Calculations on O interstitial defect in amorphous InGaZnO₄ (at a site where it rests at charge 0 as a peroxide ion, with O bonded to Ga at 1.86 Å, Ga at 2.25 Å, and O bonded to Zn at 1.92 Å) with HSE (remark: a learned potential made the glass; not checked against measurements, and a related check on crystals missed; a single hole may be bound too weakly; one site in one model; includes a lasting rearrangement of the glass) yield a transition level below conduction band (0/-1) of 1.22 eV, a transition level below conduction band (-1/-2) of 1.32 eV, a transition level above valence band (0/-1) of 1.27 eV and a transition level above valence band (-1/-2) of 1.16 eV.